Relaxed structures from a DFT study of a neutral Ca atom on Al's site in clean AlN(10-10)

They can include metastable forms and reference structures, such as a clean host or a free molecule. Learned potentials proposed many of the starting structures, and made any amorphous part.

A slab (Al79CaH16N80, net moment 1 μB), relaxed in r2SCAN+rVV10 with the first 48 atoms held:
176
Lattice="12.4152 0 0 0 9.9456 0 0 0 25" pbc="T T F"
H 0 4.48 6
H 3.104 4.48 6
H 6.208 4.48 6
H 9.311 4.48 6
H 0 9.453 6
H 3.104 9.453 6
H 6.208 9.453 6
H 9.311 9.453 6
H 0 2.213 6.542
H 3.104 2.213 6.542
H 6.208 2.213 6.542
H 9.311 2.213 6.542
H 0 7.186 6.542
H 3.104 7.186 6.542
H 6.208 7.186 6.542
H 9.311 7.186 6.542
Al 0 0 7.501
Al 3.104 0 7.501
Al 6.208 0 7.501
Al 9.311 0 7.501
N 0 1.898 7.501
N 3.104 1.898 7.501
N 6.208 1.898 7.501
N 9.311 1.898 7.501
Al 0 4.973 7.501
Al 3.104 4.973 7.501
Al 6.208 4.973 7.501
Al 9.311 4.973 7.501
N 0 6.871 7.501
N 3.104 6.871 7.501
N 6.208 6.871 7.501
N 9.311 6.871 7.501
Al 1.552 2.486 8.397
Al 4.656 2.486 8.397
Al 7.76 2.486 8.397
Al 10.863 2.486 8.397
N 1.552 4.385 8.397
N 4.656 4.385 8.397
N 7.76 4.385 8.397
N 10.863 4.385 8.397
Al 1.552 7.459 8.397
Al 4.656 7.459 8.397
Al 7.76 7.459 8.397
Al 10.863 7.459 8.397
N 1.552 9.357 8.397
N 4.656 9.357 8.397
N 7.76 9.357 8.397
N 10.863 9.357 8.397
N 1.553 1.88 10.175
N 4.656 1.88 10.174
N 7.759 1.88 10.175
N 10.863 1.88 10.175
Al 1.552 4.949 10.184
Al 4.656 4.949 10.184
Al 7.759 4.949 10.184
Al 10.863 4.949 10.184
N 1.552 6.852 10.176
N 4.656 6.852 10.176
N 7.759 6.852 10.176
N 10.863 6.853 10.176
Al 1.552 9.922 10.183
Al 4.656 9.922 10.183
Al 7.759 9.922 10.183
Al 10.863 9.922 10.184
Al 0.001 2.471 11.079
Al 3.105 2.47 11.081
Al 6.206 2.47 11.081
Al 9.31 2.471 11.079
N 0 4.367 11.09
N 3.104 4.366 11.089
N 6.207 4.366 11.089
N 9.311 4.367 11.09
Al 0 7.443 11.08
Al 3.104 7.443 11.08
Al 6.208 7.443 11.08
Al 9.311 7.443 11.08
N 0 9.339 11.088
N 3.104 9.339 11.088
N 6.208 9.339 11.088
N 9.311 9.339 11.088
N 0.002 1.881 12.869
N 3.107 1.879 12.87
N 6.205 1.879 12.87
N 9.309 1.881 12.869
Al 0.001 4.952 12.881
Al 3.105 4.951 12.881
Al 6.206 4.951 12.881
Al 9.31 4.952 12.881
N 0.001 6.852 12.872
N 3.104 6.851 12.872
N 6.207 6.851 12.872
N 9.311 6.852 12.872
Al 0.001 9.927 12.879
Al 3.104 9.926 12.878
Al 6.207 9.926 12.878
Al 9.311 9.927 12.879
Al 1.557 2.471 13.765
Al 4.656 2.467 13.775
Al 7.754 2.471 13.765
Al 10.863 2.471 13.756
N 1.555 4.368 13.777
N 4.656 4.364 13.778
N 7.757 4.368 13.777
N 10.863 4.368 13.775
Al 1.553 7.443 13.763
Al 4.656 7.444 13.761
Al 7.759 7.443 13.763
Al 10.863 7.444 13.761
N 1.552 9.338 13.773
N 4.656 9.338 13.772
N 7.759 9.338 13.773
N 10.863 9.339 13.773
N 10.863 1.877 15.549
N 1.56 1.886 15.554
N 4.656 1.875 15.567
N 7.751 1.886 15.554
Al 1.554 4.936 15.582
Al 4.656 4.939 15.58
Al 7.758 4.936 15.582
Al 10.863 4.945 15.58
N 1.552 6.842 15.564
N 4.656 6.843 15.559
N 7.759 6.843 15.564
N 10.863 6.852 15.56
Al 1.553 9.93 15.573
Al 4.656 9.924 15.574
Al 7.758 9.93 15.573
Al 10.863 9.921 15.577
Al 0 2.474 16.408
Al 9.311 2.474 16.408
Al 3.104 7.445 16.412
Al 6.207 7.445 16.412
Al 0.001 7.461 16.414
Al 9.311 7.461 16.414
N 3.105 9.325 16.448
N 6.206 9.325 16.448
Al 3.123 2.469 16.478
Al 6.188 2.469 16.478
N 0 4.365 16.465
N 3.112 4.371 16.476
N 6.199 4.371 16.476
N 9.311 4.365 16.465
N 0.003 9.347 16.46
N 9.309 9.347 16.46
N 3.009 1.848 18.235
N 6.303 1.848 18.235
N 9.34 1.863 18.249
N 12.386 1.863 18.249
N 9.313 6.834 18.248
N 12.414 6.834 18.248
Al 3.086 4.927 18.315
Al 6.226 4.927 18.315
Al 9.319 4.944 18.335
Al 12.408 4.944 18.335
N 3.124 6.846 18.278
N 6.187 6.846 18.278
Al 3.055 9.936 18.286
Al 6.256 9.936 18.286
Al 9.314 9.911 18.34
Al 12.413 9.911 18.34
Al 1.52 2.622 18.848
Al 7.791 2.622 18.848
Al 10.863 2.62 18.894
Al 1.549 7.564 18.896
Al 7.762 7.564 18.896
Al 10.863 7.574 18.891
Al 4.656 7.671 18.875
N 1.543 4.372 19.12
N 4.656 4.356 19.123
N 7.768 4.372 19.12
N 10.863 4.367 19.117
N 1.546 9.307 19.113
N 7.765 9.307 19.113
N 10.863 9.319 19.108
N 4.656 9.437 19.117
Ca 4.656 2.094 19.771

A slab (Al79CaH16N80, net moment 1 μB), relaxed in r2SCAN+rVV10 with the first 48 atoms held:
176
Lattice="12.4152 0 0 0 9.9456 0 0 0 25" pbc="T T F"
H 0 4.48 6
H 3.104 4.48 6
H 6.208 4.48 6
H 9.311 4.48 6
H 0 9.453 6
H 3.104 9.453 6
H 6.208 9.453 6
H 9.311 9.453 6
H 0 2.213 6.542
H 3.104 2.213 6.542
H 6.208 2.213 6.542
H 9.311 2.213 6.542
H 0 7.186 6.542
H 3.104 7.186 6.542
H 6.208 7.186 6.542
H 9.311 7.186 6.542
Al 0 0 7.501
Al 3.104 0 7.501
Al 6.208 0 7.501
Al 9.311 0 7.501
N 0 1.898 7.501
N 3.104 1.898 7.501
N 6.208 1.898 7.501
N 9.311 1.898 7.501
Al 0 4.973 7.501
Al 3.104 4.973 7.501
Al 6.208 4.973 7.501
Al 9.311 4.973 7.501
N 0 6.871 7.501
N 3.104 6.871 7.501
N 6.208 6.871 7.501
N 9.311 6.871 7.501
Al 1.552 2.486 8.397
Al 4.656 2.486 8.397
Al 7.76 2.486 8.397
Al 10.863 2.486 8.397
N 1.552 4.385 8.397
N 4.656 4.385 8.397
N 7.76 4.385 8.397
N 10.863 4.385 8.397
Al 1.552 7.459 8.397
Al 4.656 7.459 8.397
Al 7.76 7.459 8.397
Al 10.863 7.459 8.397
N 1.552 9.357 8.397
N 4.656 9.357 8.397
N 7.76 9.357 8.397
N 10.863 9.357 8.397
N 1.552 1.88 10.176
N 4.655 1.88 10.176
N 7.759 1.88 10.177
N 10.863 1.88 10.177
Al 1.553 4.949 10.183
Al 4.655 4.949 10.183
Al 7.759 4.948 10.183
Al 10.864 4.948 10.183
N 1.553 6.853 10.175
N 4.655 6.853 10.175
N 7.759 6.852 10.174
N 10.864 6.852 10.174
Al 1.553 9.922 10.185
Al 4.655 9.922 10.185
Al 7.76 9.923 10.184
Al 10.863 9.923 10.183
Al 0.001 2.47 11.082
Al 3.104 2.469 11.084
Al 6.206 2.47 11.082
Al 9.311 2.469 11.083
N 0 4.366 11.086
N 3.104 4.366 11.089
N 6.207 4.366 11.086
N 9.311 4.364 11.086
Al 0.001 7.444 11.078
Al 3.104 7.444 11.082
Al 6.206 7.444 11.078
Al 9.311 7.444 11.075
N 3.104 9.34 11.091
N 6.209 9.34 11.087
N 9.311 9.34 11.091
N 12.414 9.34 11.086
N 0.002 1.88 12.876
N 3.104 1.878 12.876
N 6.206 1.88 12.876
N 9.311 1.878 12.878
Al 0.002 4.951 12.875
Al 3.104 4.954 12.879
Al 6.206 4.951 12.876
Al 9.311 4.951 12.874
N 0.001 6.85 12.867
N 3.104 6.854 12.874
N 6.206 6.85 12.867
N 9.311 6.851 12.863
Al 0 9.927 12.877
Al 3.104 9.922 12.886
Al 6.207 9.927 12.877
Al 9.311 9.924 12.884
Al 1.556 2.469 13.773
Al 4.652 2.468 13.774
Al 7.756 2.468 13.767
Al 10.867 2.468 13.766
N 1.552 4.364 13.771
N 4.656 4.364 13.771
N 7.76 4.363 13.768
N 10.863 4.363 13.768
Al 1.551 7.448 13.765
Al 4.656 7.448 13.765
Al 7.76 7.443 13.752
Al 10.863 7.443 13.751
N 1.542 9.343 13.77
N 4.666 9.343 13.771
N 7.756 9.339 13.778
N 10.867 9.339 13.778
N 7.761 6.849 15.542
N 10.862 6.849 15.542
N 1.562 1.881 15.576
N 4.646 1.881 15.577
N 7.756 1.871 15.571
N 10.867 1.871 15.571
Al 1.548 4.948 15.57
Al 4.66 4.948 15.57
Al 7.759 4.944 15.565
Al 10.864 4.944 15.565
N 1.544 6.845 15.56
N 4.663 6.845 15.56
Al 1.573 9.918 15.586
Al 4.635 9.918 15.588
Al 7.751 9.913 15.583
Al 10.871 9.914 15.582
Al 0.01 2.458 16.429
Al 6.198 2.458 16.43
Al 9.311 2.488 16.414
N 6.211 4.342 16.447
N 12.411 4.342 16.446
Al 9.311 7.44 16.408
Al 3.104 7.482 16.411
Al 6.213 7.464 16.404
Al 12.41 7.464 16.403
N 3.103 9.318 16.397
N 9.312 9.329 16.448
Al 3.104 2.486 16.466
N 3.104 4.39 16.451
N 9.311 4.371 16.45
N 0.012 9.354 16.494
N 6.196 9.354 16.495
N 9.312 1.851 18.242
N 6.295 6.795 18.185
N 12.326 6.795 18.184
N 0.049 1.856 18.313
N 6.16 1.856 18.312
N 3.103 2.101 18.348
Al 6.275 4.938 18.284
Al 9.311 4.913 18.331
Al 12.347 4.938 18.282
Al 3.105 4.986 18.287
N 9.311 6.814 18.253
N 3.104 6.907 18.262
Al 9.312 9.914 18.296
Al 6.234 9.875 18.386
Al 12.387 9.876 18.382
Ca 3.1 9.794 18.727
Al 7.758 2.564 18.909
Al 10.865 2.564 18.909
Al 1.535 2.774 18.929
Al 4.672 2.771 18.929
Al 7.779 7.58 18.892
Al 10.843 7.578 18.891
Al 1.458 7.333 18.982
Al 4.75 7.342 18.983
N 7.771 4.31 19.101
N 10.851 4.31 19.101
N 1.519 4.542 19.113
N 4.689 4.538 19.114
N 7.808 9.326 19.11
N 10.817 9.325 19.11
N 1.203 9.037 19.465
N 4.998 9.045 19.463

A slab (Al79CaH16N80, net moment 1 μB), relaxed in r2SCAN+rVV10 with the first 48 atoms held:
176
Lattice="12.4152 0 0 0 9.9456 0 0 0 25" pbc="T T F"
H 0 4.48 6
H 3.104 4.48 6
H 6.208 4.48 6
H 9.311 4.48 6
H 0 9.453 6
H 3.104 9.453 6
H 6.208 9.453 6
H 9.311 9.453 6
H 0 2.213 6.542
H 3.104 2.213 6.542
H 6.208 2.213 6.542
H 9.311 2.213 6.542
H 0 7.186 6.542
H 3.104 7.186 6.542
H 6.208 7.186 6.542
H 9.311 7.186 6.542
Al 0 0 7.501
Al 3.104 0 7.501
Al 6.208 0 7.501
Al 9.311 0 7.501
N 0 1.898 7.501
N 3.104 1.898 7.501
N 6.208 1.898 7.501
N 9.311 1.898 7.501
Al 0 4.973 7.501
Al 3.104 4.973 7.501
Al 6.208 4.973 7.501
Al 9.311 4.973 7.501
N 0 6.871 7.501
N 3.104 6.871 7.501
N 6.208 6.871 7.501
N 9.311 6.871 7.501
Al 1.552 2.486 8.397
Al 4.656 2.486 8.397
Al 7.76 2.486 8.397
Al 10.863 2.486 8.397
N 1.552 4.385 8.397
N 4.656 4.385 8.397
N 7.76 4.385 8.397
N 10.863 4.385 8.397
Al 1.552 7.459 8.397
Al 4.656 7.459 8.397
Al 7.76 7.459 8.397
Al 10.863 7.459 8.397
N 1.552 9.357 8.397
N 4.656 9.357 8.397
N 7.76 9.357 8.397
N 10.863 9.357 8.397
N 1.552 1.88 10.173
N 4.656 1.88 10.173
N 7.765 1.878 10.169
N 10.858 1.878 10.169
Al 1.553 4.95 10.183
Al 4.655 4.95 10.183
Al 7.761 4.95 10.183
Al 10.861 4.95 10.183
N 1.552 6.853 10.177
N 4.655 6.853 10.177
N 7.761 6.853 10.177
N 10.862 6.853 10.177
Al 1.551 9.922 10.186
Al 4.656 9.922 10.186
Al 7.76 9.921 10.186
Al 10.863 9.921 10.186
Al 3.104 2.468 11.082
Al 6.214 2.471 11.067
Al 9.311 2.467 11.084
Al 12.408 2.471 11.067
N -0.001 4.369 11.085
N 3.104 4.366 11.091
N 6.209 4.369 11.085
N 9.311 4.366 11.092
Al -0.001 7.443 11.082
Al 3.104 7.445 11.082
Al 6.208 7.443 11.082
Al 9.311 7.444 11.084
N -0.001 9.337 11.092
N 3.104 9.341 11.094
N 6.208 9.337 11.092
N 9.311 9.339 11.097
N 6.227 1.882 12.841
N 12.395 1.882 12.841
N 3.104 1.887 12.876
N 9.311 1.877 12.878
Al 3.104 4.949 12.88
Al 6.215 4.949 12.875
Al 9.311 4.948 12.883
Al 12.408 4.949 12.875
N 3.104 6.846 12.875
N 6.21 6.848 12.877
N 12.413 6.848 12.877
N 9.311 6.851 12.878
Al 0.001 9.932 12.884
Al 3.104 9.932 12.889
Al 6.207 9.932 12.884
Al 9.311 9.926 12.889
Al 1.525 2.463 13.756
Al 4.682 2.463 13.756
Al 7.759 2.461 13.773
Al 10.864 2.461 13.773
N 1.548 4.375 13.779
N 4.659 4.375 13.779
N 7.761 4.361 13.782
N 10.862 4.361 13.782
Al 1.554 7.45 13.756
Al 7.759 7.446 13.769
Al 10.863 7.446 13.769
Al 4.654 7.45 13.756
N 1.554 9.329 13.778
N 4.653 9.329 13.778
N 7.756 9.341 13.79
N 10.866 9.341 13.79
N 1.365 1.823 15.466
N 4.842 1.823 15.466
N 7.79 1.875 15.584
N 10.833 1.875 15.584
Al 7.769 4.94 15.581
Al 10.853 4.94 15.581
Al 1.497 4.989 15.554
Al 4.711 4.99 15.554
N 7.761 6.842 15.567
N 10.862 6.842 15.567
N 1.554 6.897 15.579
N 4.653 6.897 15.579
Al 1.519 9.924 15.585
Al 4.688 9.924 15.585
Al 7.762 9.919 15.598
Al 10.86 9.919 15.598
Al 6.235 2.469 16.432
Al 9.311 2.483 16.441
Al 12.388 2.469 16.432
Al 9.311 7.443 16.43
Al 6.226 7.459 16.441
Al 12.397 7.459 16.441
N 6.214 4.365 16.466
N 9.311 4.369 16.479
N 12.409 4.365 16.466
N 3.104 4.698 16.495
Al 3.104 7.526 16.461
N 6.221 9.328 16.5
N 9.311 9.324 16.476
N 12.401 9.328 16.5
N 3.104 9.45 16.55
Ca 3.104 2.366 16.664
N 0.036 1.85 18.318
N 6.171 1.85 18.318
N 9.311 1.838 18.275
Al 6.226 4.908 18.323
Al 12.396 4.908 18.323
N 6.232 6.799 18.263
N 9.311 6.811 18.276
N 12.391 6.799 18.264
N 3.104 6.857 18.296
Al 9.311 9.886 18.344
Al 9.311 4.912 18.353
Al 3.104 4.986 18.418
Al 0.007 9.883 18.375
Al 6.201 9.883 18.375
Al 3.104 9.871 18.604
N 3.104 1.76 18.926
Al 7.758 2.564 18.92
Al 10.864 2.564 18.92
Al 1.516 7.511 18.94
Al 4.691 7.51 18.94
Al 7.767 7.561 18.917
Al 10.856 7.561 18.917
N 7.76 4.314 19.116
N 10.863 4.314 19.116
N 1.544 4.356 19.105
N 4.664 4.356 19.105
N 7.766 9.308 19.125
N 10.857 9.308 19.125
Al 1.526 2.585 19.157
Al 4.682 2.585 19.158
N 1.506 9.238 19.199
N 4.702 9.237 19.199

A slab (Al79CaH16N80, net moment 1 μB), relaxed in r2SCAN+rVV10 with the first 48 atoms held:
176
Lattice="12.4152 0 0 0 9.9456 0 0 0 25" pbc="T T F"
H 0 4.48 6
H 3.104 4.48 6
H 6.208 4.48 6
H 9.311 4.48 6
H 0 9.453 6
H 3.104 9.453 6
H 6.208 9.453 6
H 9.311 9.453 6
H 0 2.213 6.542
H 3.104 2.213 6.542
H 6.208 2.213 6.542
H 9.311 2.213 6.542
H 0 7.186 6.542
H 3.104 7.186 6.542
H 6.208 7.186 6.542
H 9.311 7.186 6.542
Al 0 0 7.501
Al 3.104 0 7.501
Al 6.208 0 7.501
Al 9.311 0 7.501
N 0 1.898 7.501
N 3.104 1.898 7.501
N 6.208 1.898 7.501
N 9.311 1.898 7.501
Al 0 4.973 7.501
Al 3.104 4.973 7.501
Al 6.208 4.973 7.501
Al 9.311 4.973 7.501
N 0 6.871 7.501
N 3.104 6.871 7.501
N 6.208 6.871 7.501
N 9.311 6.871 7.501
Al 1.552 2.486 8.397
Al 4.656 2.486 8.397
Al 7.76 2.486 8.397
Al 10.863 2.486 8.397
N 1.552 4.385 8.397
N 4.656 4.385 8.397
N 7.76 4.385 8.397
N 10.863 4.385 8.397
Al 1.552 7.459 8.397
Al 4.656 7.459 8.397
Al 7.76 7.459 8.397
Al 10.863 7.459 8.397
N 1.552 9.357 8.397
N 4.656 9.357 8.397
N 7.76 9.357 8.397
N 10.863 9.357 8.397
N 1.548 1.883 10.177
N 4.656 1.878 10.177
N 7.764 1.884 10.178
N 10.862 1.88 10.18
Al 1.552 4.948 10.184
Al 4.655 4.95 10.186
Al 7.76 4.948 10.184
Al 10.864 4.949 10.185
N 1.549 6.849 10.174
N 7.764 6.849 10.175
N 4.656 6.855 10.18
N 10.863 6.853 10.177
Al 1.542 9.926 10.175
Al 4.654 9.917 10.184
Al 7.77 9.927 10.174
Al 10.864 9.921 10.187
Al 0 2.471 11.085
Al 3.104 2.467 11.085
Al 6.206 2.469 11.082
Al 9.311 2.471 11.086
N -0.001 4.366 11.094
N 3.102 4.363 11.089
N 6.209 4.363 11.089
N 9.312 4.367 11.096
Al 0.002 7.442 11.081
Al 6.213 7.449 11.08
Al 9.311 7.442 11.082
Al 3.099 7.45 11.081
N 3.08 9.343 11.06
N 6.232 9.342 11.057
N 9.312 9.339 11.098
N 12.412 9.339 11.094
Al 6.2 9.923 12.844
N -0.001 1.877 12.88
N 3.107 1.886 12.882
N 6.204 1.886 12.881
N 9.31 1.876 12.884
Al 0.004 4.952 12.884
Al 3.092 4.954 12.877
Al 6.216 4.954 12.877
Al 9.313 4.953 12.884
N 3.083 6.838 12.869
N 6.231 6.839 12.869
N 0 6.853 12.874
N 9.314 6.855 12.879
Al 0.006 9.924 12.885
Al 3.105 9.92 12.856
Al 9.311 9.923 12.887
N 4.658 9.265 13.566
Al 4.655 7.432 13.727
Al 1.555 2.461 13.777
Al 4.653 2.512 13.779
Al 7.753 2.463 13.77
Al 10.866 2.474 13.767
N 1.548 4.356 13.786
N 4.655 4.418 13.772
N 7.763 4.355 13.786
N 10.864 4.368 13.783
Al 1.552 7.448 13.772
Al 7.76 7.443 13.769
Al 10.869 7.441 13.767
N 1.552 9.347 13.8
N 7.749 9.347 13.812
N 10.865 9.339 13.785
N 1.553 1.883 15.587
N 7.751 1.881 15.594
N 10.864 1.884 15.57
N 4.661 2.123 15.597
Al 1.533 4.948 15.585
Al 4.648 4.946 15.595
Al 7.788 4.944 15.578
Al 10.873 4.943 15.586
N 1.525 6.831 15.559
N 7.8 6.828 15.562
N 10.875 6.844 15.568
N 4.665 6.923 15.601
Al 1.518 9.911 15.627
Al 7.854 9.926 15.61
Al 10.89 9.929 15.58
Ca 4.727 9.825 15.699
Al 0 2.48 16.44
Al 3.091 2.543 16.445
Al 9.32 2.487 16.432
Al 6.213 2.571 16.443
Al 0.002 7.464 16.434
Al 9.337 7.456 16.418
N 3.079 4.436 16.504
N 9.322 4.363 16.478
N 12.409 4.363 16.484
N 6.235 4.454 16.504
Al 6.268 7.323 16.491
Al 3.045 7.415 16.478
N 9.378 9.342 16.485
N 12.378 9.346 16.51
N 2.859 9.233 16.662
N 6.579 9.18 16.776
N 3.082 1.853 18.286
N 6.211 1.871 18.298
N 9.313 1.858 18.283
N 12.401 1.852 18.286
Al 9.315 4.934 18.341
N 0.004 6.838 18.277
N 3.086 6.821 18.343
N 9.312 6.835 18.261
Al 9.356 9.913 18.328
Al 0.004 4.936 18.352
Al 3.086 4.934 18.39
Al 6.197 4.922 18.398
N 6.19 6.802 18.352
Al 3.023 9.899 18.418
Al 12.404 9.9 18.396
Al 6.203 0.001 18.477
Al 1.535 2.59 18.936
Al 4.632 2.586 18.921
Al 7.77 2.619 18.917
Al 10.864 2.614 18.923
Al 7.759 7.538 18.893
Al 4.634 7.582 18.929
Al 10.867 7.563 18.922
Al 1.537 7.6 18.952
N 1.535 4.336 19.143
N 4.643 4.327 19.136
N 7.771 4.36 19.135
N 10.86 4.362 19.121
N 4.634 9.34 19.139
N 7.791 9.309 19.144
N 10.847 9.308 19.163
N 1.499 9.337 19.271

A slab (Al79CaH16N80, net moment 1 μB), relaxed in r2SCAN+rVV10 with the first 48 atoms held:
176
Lattice="12.4152 0 0 0 9.9456 0 0 0 25" pbc="T T F"
H 0 4.48 6
H 3.104 4.48 6
H 6.208 4.48 6
H 9.311 4.48 6
H 0 9.453 6
H 3.104 9.453 6
H 6.208 9.453 6
H 9.311 9.453 6
H 0 2.213 6.542
H 3.104 2.213 6.542
H 6.208 2.213 6.542
H 9.311 2.213 6.542
H 0 7.186 6.542
H 3.104 7.186 6.542
H 6.208 7.186 6.542
H 9.311 7.186 6.542
Al 0 0 7.501
Al 3.104 0 7.501
Al 6.208 0 7.501
Al 9.311 0 7.501
N 0 1.898 7.501
N 3.104 1.898 7.501
N 6.208 1.898 7.501
N 9.311 1.898 7.501
Al 0 4.973 7.501
Al 3.104 4.973 7.501
Al 6.208 4.973 7.501
Al 9.311 4.973 7.501
N 0 6.871 7.501
N 3.104 6.871 7.501
N 6.208 6.871 7.501
N 9.311 6.871 7.501
Al 1.552 2.486 8.397
Al 4.656 2.486 8.397
Al 7.76 2.486 8.397
Al 10.863 2.486 8.397
N 1.552 4.385 8.397
N 4.656 4.385 8.397
N 7.76 4.385 8.397
N 10.863 4.385 8.397
Al 1.552 7.459 8.397
Al 4.656 7.459 8.397
Al 7.76 7.459 8.397
Al 10.863 7.459 8.397
N 1.552 9.357 8.397
N 4.656 9.357 8.397
N 7.76 9.357 8.397
N 10.863 9.357 8.397
N 1.555 1.892 10.185
N 4.653 1.892 10.186
N 7.76 1.879 10.181
N 10.863 1.879 10.181
Al 1.539 4.949 10.185
Al 4.669 4.949 10.184
Al 7.76 4.95 10.189
Al 10.864 4.949 10.189
N 1.527 6.836 10.171
N 4.682 6.837 10.171
N 7.763 6.856 10.179
N 10.861 6.855 10.179
Al 1.541 9.93 10.165
Al 4.665 9.93 10.164
Al 7.76 9.921 10.189
Al 10.864 9.921 10.19
N 3.103 9.246 10.842
Al 3.104 7.402 11.047
Al 0.001 2.465 11.097
Al 3.104 2.524 11.099
Al 6.207 2.466 11.096
Al 9.312 2.473 11.088
N 3.104 4.427 11.087
N 6.214 4.359 11.103
N 9.312 4.368 11.1
N 12.409 4.358 11.103
Al 6.211 7.443 11.093
Al 9.312 7.44 11.092
Al 12.413 7.443 11.093
N -0.001 9.347 11.116
N 6.207 9.348 11.117
N 9.311 9.34 11.099
N -0.001 1.886 12.9
N 6.209 1.887 12.9
N 9.312 1.886 12.886
N 3.106 2.119 12.902
Al 3.104 4.949 12.906
Al 6.23 4.95 12.893
Al 9.313 4.949 12.896
Al 12.397 4.95 12.893
N 6.241 6.833 12.878
N 9.313 6.846 12.887
N 12.387 6.833 12.877
N 3.107 6.92 12.909
Ca 3.121 9.822 12.948
Al 6.277 9.931 12.918
Al 9.315 9.935 12.888
Al 12.36 9.926 12.922
Al 1.548 2.524 13.795
Al 4.662 2.529 13.796
Al 7.765 2.472 13.792
Al 10.861 2.471 13.791
N 1.528 4.425 13.82
N 4.682 4.428 13.821
N 7.769 4.362 13.806
N 10.856 4.362 13.805
Al 1.495 7.394 13.829
Al 4.715 7.377 13.831
Al 7.772 7.444 13.786
Al 10.856 7.446 13.785
N 7.812 9.339 13.815
N 10.815 9.34 13.813
N 1.277 9.233 13.98
N 4.958 9.224 13.999
N 1.544 1.881 15.601
N 4.664 1.882 15.602
N 7.763 1.874 15.596
N 10.861 1.873 15.596
Al 1.546 4.942 15.634
Al 4.662 4.941 15.636
Al 7.762 4.945 15.607
Al 10.864 4.945 15.607
N 1.548 6.83 15.639
N 4.661 6.829 15.642
N 7.76 6.853 15.592
N 10.865 6.853 15.591
Al 7.773 9.914 15.621
Al 10.856 9.913 15.62
Al 1.503 9.919 15.675
Al 4.702 9.924 15.691
Al 3.102 2.474 16.456
Al 6.217 2.482 16.463
Al 9.313 2.483 16.455
Al 12.408 2.48 16.463
N 3.104 4.356 16.503
N 6.22 4.363 16.507
N 9.312 4.369 16.496
N 12.405 4.363 16.507
Al 3.103 7.453 16.465
Al 6.216 7.453 16.471
Al 9.314 7.454 16.452
Al 12.409 7.456 16.47
N 3.104 9.347 16.507
N 9.313 9.338 16.518
N 6.251 9.339 16.571
N 12.376 9.341 16.572
N 3.104 1.853 18.306
N 6.212 1.859 18.316
N 9.312 1.856 18.303
N 12.411 1.858 18.316
N 3.104 6.83 18.308
N 6.212 6.827 18.311
N 9.313 6.83 18.292
N 12.41 6.827 18.311
Al 3.103 4.93 18.373
Al 6.211 4.929 18.378
Al 9.313 4.931 18.367
Al 12.412 4.929 18.377
Al 3.102 9.901 18.394
Al 6.213 9.911 18.425
Al 9.315 9.903 18.379
Al 12.407 9.908 18.422
Al 1.553 2.601 18.941
Al 4.654 2.602 18.941
Al 7.765 2.608 18.944
Al 10.86 2.606 18.946
Al 1.55 7.564 18.947
Al 4.657 7.564 18.946
Al 7.765 7.555 18.947
Al 10.86 7.56 18.95
N 1.552 4.349 19.141
N 4.656 4.35 19.141
N 7.765 4.355 19.147
N 10.859 4.353 19.147
N 1.552 9.314 19.162
N 4.655 9.314 19.162
N 7.771 9.309 19.169
N 10.851 9.311 19.179
